IrRh2In4 (R-3m) by MACE-MPA-0 (machine-learned potential) => Hill shear modulus 49.86 GPa, modulus of elasticity (Hill average) 130.5 GPa, elastic modulus C11 190.9 GPa, elastic modulus C12 88.08 GPa, elastic modulus C13 68.52 GPa, elastic modulus C33 193.8 GPa
AlAu (#162), Cd_Al, 1 of 18 replaced by MACE-MPA-0 (machine-learned potential) => substitution energy E_sub 0.52 eV
CdS (#160), neutral H_i, in the sulfur-rich limit, using a cell of 24 atoms by MACE-MPA-0 (machine-learned potential) => E_form 1.01 eV
brownmillerite Sr2In2O5 (Ima2), K substituting for Sr, 25% K by HLE17 => M_tot per cell 0.999 μ_B, largest atomic spin magnetic moment 0.274 μ_B
YAg2Al2 (Cmme), In substituting for Al (5-fold site), 1 in 12 by OFR2 => DOS near EF (about ±0.4 eV) 0.496 states/eV per atom
Mg9AlPd4Cu2 (Cm), middle pair by PET-OMat-S (machine-learned potential) => pair interaction energy (negative = attractive) 0.009 eV
Bi2MgBa(1 0 0) surface (#129), d_slab = 4.7 Å by DFT-PBEsol => calculated bandgap energy 0.20 eV
HgGa2Se2 (C2/m), (010) surface, 7.5 Å film by DFT-PBEsol => surface energy per unit area 0.50 J m-2
Ga4Rh4ZrHf3Mg4 (#215) by DFT-r2SCAN => E_form -0.58 eV/atom
Ga4InN2As3(11-20) surface (#160), d_slab = 7.4 Å by DFT-PBEsol => electron affinity 3.97 eV
Ni2HfAs2 (#164) by r2SCAN+rVV10 => DOS near EF (about ±0.2 eV) 0.543 states/eV per atom
cotunnite-type MnF2(0 0 1) surface (#62), d_slab = 13.7 Å by DFT-HSE06 (remark: not the ground state; doubtful: the cells may differ in a second way, such as a distortion that only some of them made, so their differences needn't come from the stated change) => surface energy per unit area 0.13 J m-2
CdMg5S6(0 1 0) surface (#12), d_slab = 16.6 Å by DFT-HSE06 => calculated bandgap energy 2.38 eV
Y4PdAg2Ga (R-3m) by DFT-HSE06 => DOS near EF (about ±0.4 eV) 0.524 states/eV per atom
Sc2HfIn (P4/mmm), Cd substituting for Sc, 1 in 16 by DFT-PBEsol => DOS near EF (about ±0.4 eV) 0.890 states/eV per atom
Ba3CaSe4 (Cmmm), Sb substituting for Se (next to 5 Ba and 1 Ca), 1 in 16 by evGW0@r2SCAN => calculated HOMO-LUMO energy gap ΔEHL 1.210 eV
Mo3Nb2Ta (#65) by BLYP => DOS near EF (about ±0.2 eV) 0.648 states/eV per atom
PbCdSTe (R3m) by PET-OMat-S (machine-learned potential) (remark: without LO-TO splitting) => highest optical phonon frequency at Γ 168 cm-1
SnNi6GeSe8 (#44) by HSE12 => calculated bandgap energy 0.00 eV
Cu3BaO4 (#65), Sn_Cu (site 2 of 2), 1 of 12 replaced by DFT-r2SCAN (remark: doubtful) => M_tot per cell 3 μ_B, largest atomic spin magnetic moment 0.570 μ_B
Au2La3Si4(0 0 1) surface (#12), d_slab = 8.3 Å by HSE12 => calculated bandgap energy 0.00 eV
BiAlPt2Zr2 (#122) by DFT-r2SCAN => reciprocal of the direction-averaged inverse hole effective mass 0.651 m₀
Pd2Te2SeS(1 0 0) surface (#4), d_slab = 6.1 Å by BEEF-vdW (remark: doubtful: it includes the strain energy of another functional's geometry) => surface energy per unit area 0.22 J m-2
TiZrGeSi3(1 0 0) surface (#5), d_slab = 8.7 Å by r2SCAN+rVV10 => workfunction 4.13 eV